## indium(I) chloride (InCl) (#63)
r2SCAN results
first-shell Cl bond distance (max.): 3.151 angstrom

## BrClFr (#12), P = 1 GPa
r2SCAN results
first-shell Cl bond distance (max.): 2.810 angstrom
ΔV/V0: -8.017 %